Computed values

Q: What does hybrid DFT (HSE06) give for Ba₂HfMoO₆ (barium hafnium molybdenum oxide) (space group I4/mmm)?
A: The calculated direct band gap is 0.97 eV.

Q: What does hybrid DFT (HSE06) give for LiPuF₆ (lithium plutonium fluoride) (space group R3̄)?
A: The calculated direct band gap is 3.75 eV.

Q: What does r²SCAN+rVV10 give for C₈H₁₁N₉O₅ (space group P2₁/m)?
A: The calculated direct band gap is 2.23 eV.

Q: What does hybrid DFT (HSE06) give for MnV₃O₈ (manganese vanadium oxide) (space group Cm)?
A: The calculated direct band gap is 1.52 eV.

Task: estimate the hybrid DFT (HSE06) result for Bi₄Ta₂O₁₁ (bismuth tantalum oxide) (space group P1̄).
Answer: calculated direct band gap 4.08 eV, calculated band gap with SOC 3.65 eV and calculated direct band gap with SOC 3.69 eV

Q: What does r²SCAN+U give for potassium nickel phosphate (space group R3̄)?
A: The calculated direct band gap is 4.31 eV.

Q: What does hybrid DFT (HSE06) give for vacancy-ordered double perovskite rubidium hexabromoplatinate(IV) (space group Fm3̄m)?
A: The calculated direct band gap is 2.11 eV, the calculated band gap with SOC is 2.03 eV and the calculated direct band gap with SOC is 2.14 eV.

Q: What does r²SCAN+rVV10 give for CsK2AlAs2 (space group Ibam)?
A: The calculated direct band gap is 0.80 eV.

Task: estimate the hybrid DFT (HSE06) result for RbAtBr₂ (space group R3̄m).
Answer: calculated direct band gap 2.91 eV, calculated band gap with SOC 2.30 eV and calculated direct band gap with SOC 2.46 eV

Q: What does hybrid DFT (HSE06) give for CuNb13O33 (space group C2/m)?
A: The calculated direct band gap is 2.38 eV and the calculated band gap with SOC is 1.94 eV.

Task: estimate the hybrid DFT (HSE06) result for C₁₁H₁₂Br₂N₂Pd (space group P1̄).
Answer: calculated direct band gap 2.39 eV and calculated band gap with SOC 2.32 eV

Q: What does hybrid DFT (HSE06) give for Li₂SrGeTe₄ (space group I4̄2m)?
A: The calculated direct band gap is 0.74 eV, the calculated band gap with SOC is 0.74 eV and the calculated direct band gap with SOC is 0.74 eV.

Task: estimate the hybrid DFT (HSE06) result for Mg₃PdO₂(BO₃)₂ (space group C2/m).
Answer: calculated direct band gap 3.07 eV and calculated band gap with SOC 2.93 eV

Q: What does hybrid DFT (HSE06) give for FrPdF3 (space group Pm-3m)?
A: The calculated direct band gap is 3.98 eV.

Q: What does hybrid DFT (HSE06) give for CuVO4 (space group Imma)?
A: The calculated direct band gap is 2.33 eV and the calculated band gap with SOC is 1.88 eV.

Q: What does hybrid DFT (HSE06) give for Ba₃U₄N₉ (barium uranium nitride) (space group R3̄m)?
A: The calculated direct band gap is 0.99 eV.